Calculated properties

Q: What does PBE0-D3(BJ) on r2SCAN+rVV10 geometries give for the reaction C-C + HBr → C-Br + H-C of one molecule with one C-C bond in hydrogenated amorphous carbon (a-C:H, 36 at.% H, C₉₆H₅₄ cell) (at one 1.58 Å bond picked for a low transition state, with the attacked C bonded to 1 H and 2 C, and the leaving C to 4 C at angles of 91°, 113° and 133° to the bond) (remark: not checked against measurements; the glass is a bond-switching model)?
A: The encounter complex energy relative to the infinitely separated molecule and glass is -0.51 eV.

Task: estimate the RPBE result for intragranular diffusion of N in bulk Cu (remark: the same calculation in r2SCAN missed its lab check).
Answer: total activation energy for diffusion 0.86 eV

Task: estimate the transition-state theory with Eckart tunneling on PBE0-D3(BJ)//ωB97X-D3(BJ) result for the gas-phase oxidative addition Ru(CH3)Cp(CO) + CH3CH2I → Ru(C2H5)(CH3)CpI(CO) (remark: the same calculation in ωB97M-V missed its lab check on rates; may be far slower at low pressure; backside and radical paths weren't searched).
Answer: log10(k∞/cm³ molecule⁻¹ s⁻¹) at 100 °C -20.7, log10(k∞/cm³ molecule⁻¹ s⁻¹) at 200 °C -19.7, log10(k∞/cm³ molecule⁻¹ s⁻¹) at 300 °C -19.0 and log10(k∞/cm³ molecule⁻¹ s⁻¹) at 400 °C -18.5

Q: What does DFT (r2SCAN) give for an O atom (bonded to 1 In and 2 Ga; 3.88 Å from the defect) at interstitial H (charge -1; as a hydroxyl; nearest metals Ga at 2.3 Å, Ga at 2.4 Å, Ga at 2.6 Å, Ga at 2.7 Å and Ga at 2.8 Å) in amorphous In-Ga-Zn oxide (In:Ga:Zn = 1:4:1) (remark: such values missed their lab check; a learned potential made the glass; metals trap two of the electrons, and in HSE06 such forms are almost never as stable as charge +1; includes a lasting rearrangement of the glass)?
A: The ¹⁷O C_Q is 4.87 MHz and the asymmetry parameter of the nuclear quadrupole interaction is 0.82.

Q: What does r2SCAN+rVV10 on rev-vdW-DF2 geometries give for an ordered monolayer of the alcohol C10H5F17O (R-OH → RO* + H*, R = 1H,1H,2H,2H-perfluorodecyl, H* on a surface anion) on bare tetragonal SrTiO3(001), TiO2-ended (remark: not checked against measurements; a small difference, which magnifies errors)?
A: The reaction energy ΔEr per molecule inserted into the monolayer (from 1.65 to 2.20 molecules/nm², negative if downhill) is -1.4 eV and the reaction energy ΔEr per molecule inserted into the monolayer (from 2.20 to 3.30 molecules/nm², negative if downhill) is -2.2 eV.

Q: What does DFT (PBEsol) give for the band of the rock of CH3 bonded to Ru and Si (mixed with the rock of CH3 bonded to Si; the 3rd highest in wavenumber of 3 such; 3 modes per cell) at the reacting site before the step Cl* + SiMe3* → SiMe3Cl (earlier: SiMe3Cl dissociates at its bond to Cl) on bare Ru(0001) (1.0 nm² cell) (remark: not checked against measurements)?
A: The infrared intensity per cell for polarization perpendicular to the surface is 1.4 km/mol.

Q: What does DFT (r2SCAN) give for an In atom (bonded to 6 O; 2.65 Å from the defect) at interstitial H (charge +1; as a hydroxyl; nearest metals Zn at 2.4 Å, In at 2.6 Å, In at 2.7 Å, Zn at 2.9 Å and Zn at 3.0 Å) in amorphous multicomponent oxide with In, Ga and Zn cations in a mole ratio of 1:1:2 (remark: such values missed their lab check, which had only other elements; a learned potential made the glass)?
A: The ¹¹⁵In C_Q is 209 MHz and the asymmetry parameter of the nuclear quadrupole interaction is 0.59.

Task: estimate the TASK result for a Si dangling bond (backed by three C) with added SH near the interface of SiO2 on the polar faces of 4H-SiC (model 3) (at a depth of 0.7 Å in 4H-SiC, measured from interface 1 between its Si face (0001) and SiO₂) (remark: one site in one model; one charge is only metastable; a lower structure may be missing; the passivant also bonds to other atoms; its rebonding leaves an atom further out short of a bond; its depth differs with its charge; the same calculation in HSE06 missed its lab check).
Answer: trap energy ET − EV for the +2/0 transition, with EV of 4H-SiC -0.77 eV

Q: What does hybrid DFT (HSE06) give for the complex formed by sulfur on a lattice site and zinc on a lattice site (S_Si–Zn_Si) in Si (charge +1, spin 1/2, about Cs symmetry, nucleus: Si with 4 Si at 2.35 to 2.36 Å, 3.81 Å from the atom with the most spin, mean of 2 alike, the higher in isotropic coupling's size of 2 such) (remark: probably depends on the cell's size; the isotropic part lacks core polarization)?
A: The isotropic ²⁹Si hyperfine parameter A_iso is -5.64 MHz and the A_dip(²⁹Si) (A∥ = A_iso + 2A_dip) is -3.00 MHz.

Task: estimate the HSE06 (partly with r2SCAN force constants) + T-matrix and Boltzmann transport result for nitrogen-site silicon (Si_N) in GaN (charge state q = 0, spin S = 1/2, defect density 1×10²⁰ cm⁻³) (remark: the same calculation in r2SCAN missed its lab check; leaves out scattering by the defect's spin or reorientation; the change in the bonds probably reaches beyond the atoms calculated; from a small supercell, whose images affect the defect strongly).
Answer: average defect scattering rate of 1 THz phonons from mass contrast alone 0.0017 ns⁻¹, average defect scattering rate of 1.5 THz phonons from mass contrast alone 0.0087 ns⁻¹, average defect scattering rate of 2 THz phonons from mass contrast alone 0.028 ns⁻¹, average defect scattering rate of 3 THz phonons from mass contrast alone 0.14 ns⁻¹, average defect scattering rate of 4 THz phonons from mass contrast alone 0.58 ns⁻¹ and average defect scattering rate of 6 THz phonons from mass contrast alone 0.82 ns⁻¹

Q: What does optB86b-vdW on r2SCAN geometries give for interstitial platinum (Ptᵢ) diffusion in cubic Mo₃Si (space group No. 223) (remark: not checked against measurements; a lower, disordered structure isn't counted)?
A: The 3D migration barrier is 1.38 eV and the formation energy of the highest transition state for Pt migration, referenced to bulk Pt is 6.88 eV.

Q: What does optB88-vdW//rev-vdW-DF2 give for Al(CH₃CH(CH₂)CH₃)3* + CuI* → Al(CH₃CH(CH₂)CH₃)3I* + Cu* on Al/Cu-terminated η2-CuAl(001), axes b < c < a (remark: the same calculation in rev-vdW-DF2 missed its lab check; a pose with a barely broken bond is lower; only an estimate, as no saddle converged)?
A: The reaction barrier referenced to the separately adsorbed reactants is 0.60 eV.

Task: estimate the r2SCAN+rVV10 result for a self-supporting (101)-cut sheet of tetragonal anatase (I41/amd) TiO₂ made up of 6 layers of cations (2×1 surface cell, unpassivated surfaces, 1 Mg_Ti and 1 V_O per 39 Å² supercell, dopants in the central layers of the slab) (remark: not checked against measurements; the k-mesh can miss a band edge).
Answer: higher of the two faces' vacuum levels minus the valence band edge energy 7.78 eV, depth of the valence band maximum below the lower of the two surface vacuum levels 7.71 eV, depth of the conduction band minimum below the higher of the two surface vacuum levels 4.99 eV, χ (surface with lower E_vac) 4.93 eV and computed energy band gap (counting any surface states) 2.79 eV

Task: estimate the binary-encounter-Bethe (BEB) theory on G0W0 levels//ωB97X-D3(BJ) result for gaseous FeCl2(CO)3 (name: tricarbonyldichloroiron) (remark: not checked against measurements; a ground state's spin is unsure).
Answer: peak total electron-impact ionisation cross-section 18.9 Å² and electron impact energy at maximum σ_ion 85 eV

Task: estimate the transition-state theory with Eckart tunneling on PW6B95-D3(BJ)//ωB97X-D3(BJ) result for the gas-phase addition MoO2(acac)2 + BH3 → MoH(O)(BH2O)(acac)2 (acac: acetylacetonate) (remark: not checked against measurements; overstated, as the saddle lies below the reactants; may be far slower at low pressure).
Answer: log10(k∞/cm³ molecule⁻¹ s⁻¹) at 100 °C -9.3, log10(k∞/cm³ molecule⁻¹ s⁻¹) at 200 °C -9.7, log10(k∞/cm³ molecule⁻¹ s⁻¹) at 300 °C -10.3 and log10(k∞/cm³ molecule⁻¹ s⁻¹) at 400 °C -10.7

Q: What does HSE06 on r2SCAN geometries give for a Zn atom (with a share of the trapped electrons; neighbours O at 1.96 and 1.98 Å; nearest metal Zn at 2.53 Å; 1.5 Å from the defect) at an O vacancy (charge 0; the missing O was bonded to 4 Zn; nearest metals Zn at 1.2 Å, Zn at 1.5 Å, Zn at 2.6 Å, Zn at 3.0 Å and Zn at 3.0 Å) in amorphous indium zinc oxide with an atomic In:Zn ratio of 1:3 (remark: such values missed their lab check; a learned potential made the glass; it may ionize in a larger cell; includes a lasting rearrangement of the glass)?
A: The C_Q (e²qQ/h) of ⁶⁷Zn is 40.9 MHz and the asymmetry parameter of the nuclear quadrupole interaction is 0.31.